- interstitial O atom in the vicinity of the a-Al2O3/a-InGa3Zn2O8 interface, distance to interface 1 = 3.6 Å, in a-Al2O3, local coordination 1 Al + 1 O at q = +1, 4 Al at q = -2: TASK (remark: one site in one model; one charge is only metastable; the glass itself may hold the carrier; the same calculation in HSE06 missed its lab check) thermodynamic transition level ε(+1/0) relative to the valence band maximum of amorphous InGa3Zn2O8 -0.18 eV
- monoclinic Al7BN8 [Cm, monoclinic], erbium substituting for aluminum, at the 4b lattice site of an ordered alloy, with 4 nitrogen neighbours averaging 1.90 Å from the site, atoms exchanged with the pure elemental phases: HSE06 (remark: the guest's 4f shell is frozen; not checked against measurements) midgap formation energy 1.14 eV, stable charge state q at midgap EF 0.00 e, E_form at the VBM (q = +2) -1.03 eV, E_form at the VBM (q = 0) 1.14 eV
- reaction Co(acac)2* → Co(CH3C(O)CHC(CH2)O)(acac)* + H* on Co/Si-terminated CoSi(100) precovered with 6.4 Cl per nm², 1.56 nm² cell, acac: acetylacetonate: RPBE//rev-vdW-DF2 (remark: it binds differently on the clean surface) change in transition-state energy from the clean surface, with both energies relative to the gas 2.20 eV
- zinc-doped TiO2 in the rutile phase (1 Zn replacing Ti, 1 Zn interstitial, 8-f.u. cell), lowest-energy configuration found, relaxed to zero stress, space group P1, parent rutile axes with a ≤ b: r2SCAN+rVV10 (remark: not checked against measurements; functionals give different forms of the rutile cell) lattice parameter a 4.615 angstrom, b lattice parameter 4.786 angstrom, c-axis length 2.955 angstrom, volume per formula unit 32.63 Å3, maximum lattice angle deviation from 90° 0.3 deg
- zinc oxide (ZnO), lanthanum substituting for zinc, charge state +1: r2SCAN + T-matrix (remark: not checked against measurements; the defect's scattering is probably a little low; a charged defect's resonance can depend on the cell's size) lowest resonant phonon-scattering frequency, sharp or broad, from the scattering phase shifts 1.6 THz
- non-crystalline Ga-Zn oxide of metal composition Ga:Zn = 1:2, Ga atom (bonded to 4 O at 1.82 to 1.86 Å) (the higher in coupling of 2 such), quenched sample no. 3, free of defects: HSE06 on r2SCAN geometries (remark: such values missed their lab check; a learned potential made the glass) ⁷¹Ga NMR quadrupolar coupling parameter C_Q 11.3 MHz
- gallium arsenide (GaAs), lithium–zinc complex (Li_i–Zn_Ga), charge 0, C2v symmetry, local vibrational mode: the highest of 3: HSE06 at r2SCAN's lattice harmonic vibrational frequency (64-site supercell, single k-point) 419 cm⁻¹
- zinc in place of an titanium atom in amorphous Ti42Si8N50, averaged over the different sites: r²SCAN (remark: not checked against measurements; a learned potential made the glass; sites were chosen for an easy hop of the host's atom) attractive interaction energy with a neighbouring Ti vacancy (negative if repulsive) 0.21 eV, vacancy exchange barrier with a neighboring Ti vacancy 0.31 eV
- amorphous In-Ga-Zn-O (In:Ga:Zn = 3:2:1), Zn atom (with a share of the trapped electrons; neighbours O at 1.97, 1.99 and 2.21 Å; nearest metal Ga at 2.34 Å; 2.04 Å from the defect) at an O vacancy (charge 0; the missing O was bonded to 1 In, 1 Ga and 2 Zn; nearest metals Ga at 1.7 Å, Zn at 2.0 Å, In at 2.4 Å, Zn at 2.5 Å and Ga at 3.2 Å): HSE06 on r2SCAN geometries (remark: such values missed their lab check; a learned potential made the glass) C_Q(⁶⁷Zn) 28.3 MHz, quadrupolar asymmetry parameter ηQ 0.58
- the fcc Rh(111) / 3 atomic planes of N-terminated rock-salt TiN(111) / fcc Rh(111) junction, listed from the bottom up, matched at 9:7:9 surface cells, strained by up to 1.2%, each crystal's close-packed rows turned from the last one's by 19° then 19°, the two leads aligned: RPBE (remark: the same calculation in r2SCAN missed its lab check; an idealized interface) interfacial work of adhesion between TiN and the underlying Rh 1.75 J/m^2
- amorphous In-Zn oxide (In:Zn = 1:2), O atom (neighbours Zn at 2.00 Å (which has 3 O), In at 2.14 Å (5 O), In at 2.22 Å (5 O), Zn at 2.23 Å (5 O), Zn at 2.24 Å (5 O); 2.85 Å from the defect) at an O vacancy with one H 2.7 Å away (charge 0; as H on metal; the missing O was bonded to 1 In and 3 Zn; the metals nearest to the vacant site are Zn at 1.8 Å, Zn at 1.9 Å, Zn at 1.9 Å, In at 2.6 Å and In at 2.9 Å): LAK on r2SCAN geometries (remark: not checked against measurements; a learned potential made the glass; it may ionize in a larger cell; this form is never the stable one in HSE06) ¹⁷O Fermi contact term -37.4 MHz, ¹⁷O hyperfine coupling Axx (smallest-magnitude principal value) -29.5 MHz, principal ¹⁷O HFCC (middle in magnitude) -29.7 MHz, largest-magnitude principal value of the ¹⁷O hyperfine tensor -52.9 MHz
- cubic tantalum carbide (TaC) [Fm-3m, cubic], isolated [100] nanowire with a diameter of 0.76 nm, made, 18-atom Ta9C9 repeat unit: r²SCAN fractional coordination loss 1 − ⟨Z⟩/Z_bulk of the ideal cut (neighbors within 2.68 Å) 22 %, fraction of undercoordinated atoms in the ideal bulk-cut structure 89 %
- the product complex of the gas-phase ligand exchange VCl4 + BH3 → VHCl3 + BH2Cl, doublet: r2SCAN-D4//ωB97X-D3(BJ) (remark: not checked against measurements) relative enthalpy at 298 K (vs. separated reactants) -69.9 kJ/mol
- beta-Si3N4 [P63/m, hexagonal], vanadium substituting for silicon, charge -2, spin 3/2, about Cs symmetry, nucleus: Si with 4 N at 1.65 to 1.77 Å, 3.0 Å from the atom with the most spin, mean of 2 alike: HSE06 (remark: the isotropic part lacks core polarization) ²⁹Si A-tensor principal component of least magnitude -8.87 MHz, ²⁹Si A-tensor principal component of second-largest magnitude -9.27 MHz, silicon-29 hyperfine interaction along the principal axis of strongest coupling -11.4 MHz
- antipolar orthorhombic (Pbca) ZrO2 with La on 6.25% of the cation sites and F on 3.12% of the anion sites, stress-free, one quasi-random Zr30La2O62F2 cell: r²SCAN (remark: not checked against measurements) pseudocubic lattice parameter, shortest axis 5.096 angstrom, middle pseudocubic lattice parameter 5.150 angstrom, length of the longest pseudocubic cell edge 5.293 angstrom
- amorphous In-Ga-Zn-O (In:Ga:Zn = 1:3:6), Zn atom (bonded to 4 O; 3.43 Å from the defect) at interstitial H (charge +1; as a hydroxyl; nearest metals Ga at 2.4 Å, Ga at 2.5 Å, Zn at 2.6 Å, Zn at 2.7 Å and Ga at 2.9 Å): r²SCAN (remark: such values missed their lab check; a learned potential made the glass) C_Q(⁶⁷Zn) -15.0 MHz, quadrupolar asymmetry parameter ηQ 0.42
- interstitial O near the interface of amorphous ZrO2 on amorphous SiO2, 0.4 Å into the amorphous ZrO2 from interface 1, bonded to 1 O + 1 Zr at charge +2, bonded to 1 Si + 1 Zr at charge -2: HISS (remark: one site in one model; the glass itself may hold the carrier; includes a wider rearrangement of the stack; not converged with the cell's size; the same calculation in HSE06 missed its lab check) thermodynamic transition level ε(+2/+1) relative to the valence band maximum of amorphous ZrO2 0.97 eV
- an O vacancy with added H near the interface of amorphous SiO2 on amorphous InGaZnO4 (model 2), 6.6 Å into the amorphous InGaZnO4 from interface 1: HSE06 (remark: one site in one model; the defect moves or rebonds away from this site; a lower structure may be missing; the passivant doesn't stay bonded at the defect; its depth differs with its charge; not checked against measurements) energy required to remove the H atom to a free neutral atom at fixed defect charge +2 0.06 eV
- trigonal vanadium nitride (V2N) [P-31m, trigonal], platinum diffusion via vacancies, on the V sublattice, in a pair with one V vacancy: RPBE on r2SCAN geometries (remark: not checked against measurements) Eb(solute–vacancy), with Eb > 0 for attraction 0.48 eV
- gaseous CoCp(chd), name: (1,3-cyclohexadiene)(cyclopentadienyl)cobalt: ωB97M-V without VV10//ωB97X-D3(BJ) (remark: not checked against measurements) mean static electronic polarisability 21.1 Å3
- H2O2-mediated Hf–O bond cleavage in Hf(OH)3–OZr(OH)3 in water, a cluster model of doped or mixed HfO2, with the O–O bond of H2O2 retained, explicit solvation by 3 further H2O, 1 mol dm⁻³ etchant, mechanism in which the metal first coordinates the new ligand: ωB97M-V/SMD//B3LYP-D4 (remark: this method missed its lab check; includes the metal's uptake of water; the metal may hold too few waters; forms with a further bridge, which can be much lower, were left out) free energy of the pre-reaction complex with respect to the isolated reactants at 25 °C -75.6 kJ/mol, free energy of the Hf–O bond-forming transition state TS1 relative to the isolated reactants at 25 °C -61.3 kJ/mol, free-energy difference at 25 °C (first intermediate, with the bond intact and a non-water entering group attached to the metal, minus separated reactants) -89.9 kJ/mol, Gibbs free energy change at 25 °C from the separated reactants to the second intermediate, with the bond intact and a new non-water ligand on the metal center -113.1 kJ/mol, G_rel of intermediate 3 (bond intact, new non-H2O ligand on metal, zero at separated reactants, 25 °C) -111.2 kJ/mol
- Ni(111): cyclo[CH(CH3)CH2N(CH3)2SiHO]* → cyclo[CH(CH3)CH2N(CH3)2SiO]* + H*: r2SCAN+rVV10//rev-vdW-DF2 (remark: the same calculation in rev-vdW-DF2 missed its lab check) reaction barrier measured from the adsorbed reactant 0.03 eV
- amorphous Ga-Zn oxide (Ga:Zn = 1:5), H atom (of a hydroxyl; nearest O at 0.968 and 2.56 Å; its O has Zn at 2.01 Å (which has 4 O), Zn at 2.06 Å (4 O), Zn at 2.10 Å (4 O)) at interstitial H (charge +1; as a hydroxyl; nearest metals Zn at 2.6 Å, Zn at 2.6 Å, Zn at 2.7 Å, Zn at 3.1 Å and Ga at 3.4 Å): HSE06 on r2SCAN geometries (remark: such values missed their lab check, which had only other elements; a learned potential made the glass; includes a lasting rearrangement of the glass) nuclear quadrupole coupling constant C_Q of ²H 0.293 MHz, quadrupolar asymmetry parameter ηQ 0.01
- IrF6* → IrF5* + F* on Al-precovered Al/Ir-terminated IrAl(110) (3.9 Al/nm²), supercell area of 1.02 nm²: harmonic transition-state theory on RPBE//rev-vdW-DF2 (remark: only an estimate, as no saddle converged; may be too fast, as any rise to the separated fragments isn't counted) log10 of the reactive uptake coefficient per gas-surface collision at T = 300 °C 0.0
- Th diffusion along the Ir(111)/Ta-terminated WC-type TaN(0001) coincidence interface, domain-matched at 16:13 surface unit cells, 13.9° twist, TaN carrying strains of 2.7% and 2.7%: PBEsol (remark: the same calculation in r2SCAN missed its lab check; an idealized interface) activation energy for diffusion along [-101] (including any defect formation energy) 2.95 eV, activation energy for diffusion along [1-21] (including any defect formation energy) 2.95 eV, minimum activation energy over directions, referenced to bulk diffusion -0.43 eV, difference between grain-boundary and bulk activation energies plus segregation energy (lowest-barrier direction) -1.11 eV
- SiH4* → SiH3* + H* on Br-precovered, Si-terminated Mo3Si(110) (7.4 Br/nm²), supercell area of 1.35 nm²: harmonic transition-state theory on RPBE//rev-vdW-DF2 log10 of the forward rate constant in s⁻¹ at 200 °C -3.6, log10 of the forward rate constant in s⁻¹ at 300 °C -1.2, log10 of the forward rate constant in s⁻¹ at 400 °C 0.6, log10 of the reactive sticking coefficient at 300 °C, neglecting site blocking by the layer -15.8
- the gas-phase dissociative ionization e⁻ + Hf(OMe)4(PMe3) → Hf(OMe)3(PMe3)⁺ + OCH3 + 2 e⁻: B2GP-PLYP-D3(BJ)//ωB97X-D3(BJ) (remark: not checked against measurements) Eth (thermochemical, 0 K) 8.90 eV
- BN [F-43m], Ni on B's site, charge -1, spin 1, about Cs symmetry, nucleus: Ni with 4 N at 1.81 to 1.82 Å, part of the defect and with the most spin: PBEsol on HSE06 geometries (remark: transition-metal guests' couplings missed their lab check; much of the isotropic part may be the PAW potential's error; the orbital term is left out, and may be large) ⁶¹Ni isotropic hyperfine coupling constant a_iso 28.0 MHz
- vacant O site near the boundary between non-crystalline HfO2 and non-crystalline Al2O3, layer: amorphous Al2O3, distance from interface 1: 0.1 Å, bonded atoms: 1 Al + 2 Hf: r²SCAN (remark: one site in one model; a nearby site is lower; a lower state of another sort isn't counted; the same calculation in HSE06 missed its lab check) effective correlation energy U (negative for negative-U behavior), charge state 0 0.89 eV
- gas-phase MoO(CH3)Cl3 + Al(CH3)3 ligand-exchange product complex before dissociation into MoO(CH3)2Cl2 and Al(CH3)2Cl, singlet spin state: ωB97X-D3(BJ) r_Al–Cl (bond formed during the reaction) 2.22 angstrom, Al-Cl MBO (bond formed on reaction) 0.75
- C diffusion toward the bulk at the Si-terminated ZrSi2(021) surface, c shortest, b longest axis, 1.6 C nm⁻², surface minimum → subsurface minimum no more than 2.58 Å deep: r2SCAN+rVV10 on rescaled rev-vdW-DF2 geometries (remark: not checked against measurements) overall activation barrier Ea (not ZPE-corrected) 1.89 eV
- O vacancy near where Al2O3 meets the cation-terminated (001) face of In0.5Ga0.5As, 0.1 Å into In0.5Ga0.5As from interface 1 (cation-terminated top (001) face of In0.5Ga0.5As, in contact with Al2O3): r²SCAN (remark: one site in one model; shallow levels aren't counted) charge state stable throughout the band gap of In0.5Ga0.5As 0.00 e